Task: estimate the PET-OMat-S (machine-learned potential) result for Hf2Zr5N7 in C2/m, No. 12.
Answer: minimum optical phonon frequency ω_min at the Γ point (imaginary modes negative) 101.8 cm^-1

Task: estimate the MACE-MPA-0 (machine-learned potential) result for SnSiO4 in Cmmm (-3% biaxial strain in the (100) plane).
Answer: minimum optical phonon frequency ω_min at the Γ point (imaginary modes negative) 131.6 cm^-1

Task: estimate the PET-MAD-S 1.6 (machine-learned potential) result for In2GaAl2Sb5 in R3m, No. 160.
Answer: minimum optical phonon frequency ω_min at the Γ point (imaginary modes negative) 28.17 cm^-1

Q: What does r²SCAN+D3(BJ) give for PaOBr3 in C2/m, No. 12 (+2.4% shear deformation between [100] and [010])?
A: The minimum optical phonon frequency ω_min at the Γ point (imaginary modes negative) is 25.45 cm^-1.

Q: What does MACE-MPA-0 (machine-learned potential) give for akimotoite (MgSiO3)?
A: The minimum optical phonon frequency ω_min at the Γ point (imaginary modes negative) is 265.5 cm^-1.

Q: What does PET-OMat-S (machine-learned potential) give for MnCo4Ni3 in P-4m2?
A: The minimum optical phonon frequency ω_min at the Γ point (imaginary modes negative) is 146.0 cm^-1.

Task: estimate the GFN1-xTB (tight binding) result for Al2PAs in R3m, No. 160 (ε = +1.5% along [11-20], all other strain components zero).
Answer: minimum optical phonon frequency ω_min at the Γ point (imaginary modes negative) 67.77 cm^-1

Task: estimate the PET-MAD-S 1.6 (machine-learned potential) result for VW3Ge2Si6 in Cm, No. 8.
Answer: minimum optical phonon frequency ω_min at the Γ point (imaginary modes negative) 106.4 cm^-1

Task: estimate the PBEsol result for wurtzite CdSe (uniaxial [0001] strain of -1.5%).
Answer: minimum optical phonon frequency ω_min at the Γ point (imaginary modes negative) 32.12 cm^-1

Task: estimate the MACE-MPA-0 (machine-learned potential) result for TiZr2NbSi4 in Pmm2, No. 25.
Answer: minimum optical phonon frequency ω_min at the Γ point (imaginary modes negative) 60.06 cm^-1

Q: What does PET-OMAD-S+D3(BJ) (machine-learned potential) give for MoSSe in P-6m2, No. 187 (pressure: 2 GPa)?
A: The minimum optical phonon frequency ω_min at the Γ point (imaginary modes negative) is 42.21 cm^-1.

Task: estimate the PBE result for L10 FePd in P4/mmm (at 10 GPa).
Answer: minimum optical phonon frequency ω_min at the Γ point (imaginary modes negative) 194.2 cm^-1

Task: estimate the SevenNet-0 (machine-learned potential) result for La3LuO6 in R-3, No. 148.
Answer: minimum optical phonon frequency ω_min at the Γ point (imaginary modes negative) 65.78 cm^-1

Task: estimate the PBE+D3(BJ) result for AlBNP in P-6m2, No. 187.
Answer: minimum optical phonon frequency ω_min at the Γ point (imaginary modes negative) 49.97 cm^-1

Task: estimate the PBE result for NaAg3Cl4 in P-43m, No. 215.
Answer: minimum optical phonon frequency ω_min at the Γ point (imaginary modes negative) 19.00 cm^-1 and direction-averaged optical dielectric constant 3.193

Task: estimate the PET-OMAD-S+D3(BJ) (machine-learned potential) result for AlBNAs in P-6m2, No. 187 (pressure: 1.5 GPa).
Answer: minimum optical phonon frequency ω_min at the Γ point (imaginary modes negative) -154.0 cm^-1